ordered ZnGe0.5Si0.5P2 (I-4) / r²SCAN / energy of formation -0.35 eV/atom
TiAsTe (Immm) / r2SCAN+rVV10 / net moment 0.00 μB/atom